At the r2SCAN level, Y2RhAgAl4 (space group Amm2) shows a reflectance at 450 nm of 48 %, a reflectance at 550 nm of 52 %, a reflectance at 633 nm of 56 % and a reflectance at 650 nm of 58 %. According to r2SCAN, Ca2Ir2Zn3Sn (space group Cm) has a reflectance at 450 nm of 51 %, a reflectance at 550 nm of 57 %, a reflectance at 633 nm of 60 % and a reflectance at 650 nm of 60 %. According to r2SCAN, Zr7Ta (space group Fm-3m) has a reflectance at 450 nm of 53 %, a reflectance at 550 nm of 54 %, a reflectance at 633 nm of 60 % and a reflectance at 650 nm of 61 %. At the r²SCAN+rVV10 level, Sr2Pd3InSb4 (space group P-4m2) shows a reflectance at 450 nm of 41 %, a reflectance at 550 nm of 40 %, a reflectance at 633 nm of 42 % and a reflectance at 650 nm of 43 %. According to r2SCAN, Y3Ru4Ga4 (space group I-43m) has a reflectance at 450 nm of 48 %, a reflectance at 550 nm of 46 %, a reflectance at 633 nm of 46 % and a reflectance at 650 nm of 46 %. At the r2SCAN level, FeNi9Ga2 (space group P4/mmm) shows a reflectance at 450 nm of 64 %, a reflectance at 550 nm of 69 %, a reflectance at 633 nm of 70 % and a reflectance at 650 nm of 69 %. At the r2SCAN level, Sc3PdCu8 (space group P3m1) shows a reflectance at 450 nm of 51 %, a reflectance at 550 nm of 51 %, a reflectance at 633 nm of 55 % and a reflectance at 650 nm of 55 %. At the r2SCAN level, ScRh6Sn4 (space group P-6m2) shows a reflectance at 450 nm of 51 %, a reflectance at 550 nm of 50 %, a reflectance at 633 nm of 55 % and a reflectance at 650 nm of 55 %. At the r2SCAN level, NbRu (space group P4/mmm) shows a reflectance at 450 nm of 61 %, a reflectance at 550 nm of 58 %, a reflectance at 633 nm of 54 % and a reflectance at 650 nm of 54 %. According to r2SCAN, TiNi7Sb2As2 (space group I4/mmm) has a reflectance at 450 nm of 56 %, a reflectance at 550 nm of 62 %, a reflectance at 633 nm of 64 % and a reflectance at 650 nm of 66 %. According to r2SCAN, Mg2AgBi (space group P4/mmm) has a reflectance at 450 nm of 60 %, a reflectance at 550 nm of 61 %, a reflectance at 633 nm of 65 % and a reflectance at 650 nm of 66 %. At the r2SCAN level, WRh6Sb (space group P4/mmm) shows a reflectance at 450 nm of 67 %, a reflectance at 550 nm of 69 %, a reflectance at 633 nm of 69 % and a reflectance at 650 nm of 68 %. At the r2SCAN level, Sc6SnGe2S3 (space group C2/m) shows a reflectance at 450 nm of 38 %, a reflectance at 550 nm of 45 %, a reflectance at 633 nm of 45 % and a reflectance at 650 nm of 45 %. At the r2SCAN level, TiNiRhIn (space group F-43m) shows a reflectance at 450 nm of 53 %, a reflectance at 550 nm of 44 %, a reflectance at 633 nm of 50 % and a reflectance at 650 nm of 51 %. At the r2SCAN level, Y3Pd5Ag (space group P63/mcm) shows a reflectance at 450 nm of 40 %, a reflectance at 550 nm of 38 %, a reflectance at 633 nm of 46 % and a reflectance at 650 nm of 49 %. According to r2SCAN, Mg3Ni2Sn3 (space group Cmcm) has a reflectance at 450 nm of 57 %, a reflectance at 550 nm of 55 %, a reflectance at 633 nm of 54 % and a reflectance at 650 nm of 55 %.